First-principles data

The reaction CH3* + H* → CH4(g) (recombinative desorption) at two neighbouring top atoms (Ga-CH3 and Ga-H) on otherwise hydrogen-covered Al0.5Ga0.5N(0001) surface (three-quarter H coverage of the outermost atoms, 1.02 nm² cell) was studied in rev-vdW-DF2//r2SCAN+rVV10 (remark: r2SCAN+rVV10 missed its lab check on barriers; one random arrangement of the alloy), where its reaction barrier equals 2.22 eV and its reverse barrier from the adsorbed products equals 0.46 eV.
Within rev-vdW-DF2, a bilayer of GaSe-type GaInS2 (S-Ga-In-S from the bottom) on PtSe2 midway between AbC AccA and AbC BaaB stacking (stacking sequence read from the bottom up, capital letters denote anions, lattice-matched by strain) (remark: not checked against measurements) is found to have a potential step ΔV (upper minus lower vacuum) of -256.9 mV.
Within PBEsol (partly with r2SCAN force constants) + T-matrix and Boltzmann transport, Ta on Ga's site in ZnInGaO4 [R3m] (ordered model, charge +2, no free-carrier scattering, 1e20 defects/cm³) (remark: the same calculation in r2SCAN missed its lab check on dopants that give free carriers; the defect's scattering is probably a little low; the real, disordered material conducts heat much less well) is found to have an average rate of phonon scattering by defects at 2 THz of 19 ns⁻¹.
gaseous Zr(OEt)3 (name: triethoxozirconium) was studied in G0W0@ωB97X-D3(BJ)//ωB97X-D3(BJ) (remark: not checked against measurements), where its ionization energy of occupied level 1, counted from the highest, degenerate levels grouped equals 6.0 eV, its ionization energy of occupied level 2, counted from the highest, degenerate levels grouped equals 10.0 eV, its ionization energy of occupied level 3, counted from the highest, degenerate levels grouped equals 10.1 eV, its ionization energy of occupied level 4, counted from the highest, degenerate levels grouped equals 10.5 eV, its ionization energy of occupied level 5, counted from the highest, degenerate levels grouped equals 13.2 eV and its ionization energy of occupied level 6, counted from the highest, degenerate levels grouped equals 13.5 eV.
vacancy-compensated Be-doped Pca2₁ HfO2, Be on 3.12% of cation sites and vacancies on 1.56% of O sites (Hf31BeO63 SQS (one configuration), (001) film strained biaxially by +2%, collective polarization reversal with role reversal of polar and spacer layers) was studied in r2SCAN+rVV10, where its mean distance moved by the anions relative to the cations equals 0.458 Å and its path-averaged Z* per anion equals -1.91 e.
Within ωB97M-V//ωB97X-D3(BJ), the reactant complex of the gas-phase ligand exchange NbCp(CO)4 + Al(CH3)3 → Nb(CH3)(CO)4 + Al(CH3)2Cp (singlet state) (remark: not checked against measurements) is found to have a relative enthalpy ΔH at 298 K (isolated reactants taken as zero) of -25.1 kJ mol⁻¹.
A vacancy of N next to interstitial H in beta-Si3N4 [P63/m] (on the N site with 3 Si neighbours at a mean 1.74 Å, net spin 1 μB at charge -1 and 0 μB at charge -2, in a metastable form at charge -1) was studied in HISS (remark: one charge is never the lowest (negative U); such values missed their lab check), where its vertical emission energy for recombination of a conduction band electron with the defect in charge state -1 equals 1.59 eV, its E_opt (vertical), electron photoionization to the conduction band from charge -2 equals 3.81 eV, its vertical emission energy for radiative hole capture at charge state -2 equals 2.81 eV and its vertical photoionization energy for hole emission from charge state -1 equals 5.03 eV.
Within r2SCAN+rVV10, the reaction O-H* + Si(OEt)4 + H2O → O-Si(OEt)3* + EtOH + H2O (first ligand exchange) on (101) face of α-cristobalite (SiO2) bearing 4.9 single silanols (≡Si–OH) per square nanometre (computational cell spanning 1.63 nm^2) (remark: not checked against measurements) is found to have a coadsorption energy of the two molecules before reaction (negative when bound) of -2.15 eV, a reaction energy with reactants and products at infinite separation of -0.85 eV, an E(separated products) − E(separated reactants) at the best site found of -1.07 eV, an energy of reaction with all products still adsorbed, relative to the isolated reactants of -2.01 eV and a product desorption energy, both gaseous products of 1.16 eV.
A surface Zr atom (bonded to H and 6 O; 1.2 Å below the adsorbate-free surface's top heavy atom) beside intact adsorbed Si2H6 on monoclinic ZrO2(-111) hydroxylated to 4.5 bridged OH groups/nm² (coverage = 0.75/nm2) was studied in PBEsol ΔSCF on r2SCAN+rVV10 geometries (remark: its lab check passed, but had no case like this; a bond of the surface opens; less sure for a transition metal in a compound), where its Zr 3d5/2 binding energy shift relative to the substrate peak equals 0.02 eV.
O3 adsorbed on Rh(211) precovered with 1.7 (MeCp) per nm² (1.78 nm² cell) was studied in r2SCAN+rVV10//rev-vdW-DF2 (remark: the same calculation in rev-vdW-DF2 missed its lab check on clean surfaces; an adsorbed state may be short-lived; it may split as it lands; the layer has a lower arrangement that the search missed; the slab's lower magnetic state isn't used), where its surface binding energy of the adsorbate, Eb (negative if bound) equals -3.64 eV.
A C atom (bonded to 3 H and C) of intact adsorbed HNEtMe on HfO2 (amorphous, 6.7 surface OH per nm²) (coverage = 0.84/nm2) was studied in r2SCAN ΔSCF on r2SCAN+rVV10 geometries (remark: not checked against measurements; one small patch, and a learned potential made the glass), where its core-level C 1s binding-energy shift (relative to C bonded to 3 H and C in gaseous HNEtMe) equals -0.86 eV, its initial-state part of the C 1s shift (relative to C bonded to 3 H and C in gaseous HNEtMe) equals 0.32 eV and its final-state (screening) part of the C 1s shift (relative to C bonded to 3 H and C in gaseous HNEtMe) equals -1.18 eV.
the splitting of surface-bound SiH2Cl2 into adsorbed SiH2Cl and one chlorine adatom on the silicon-terminated (110) face of Mo3Si precovered with 7.4 bromine atoms per square nanometer (periodic surface cell of 1.35 square nanometres) was studied in optB88-vdW//rev-vdW-DF2 (remark: not checked against measurements), where its energy change of the surface reaction, each species adsorbed on its own equals 1.52 eV.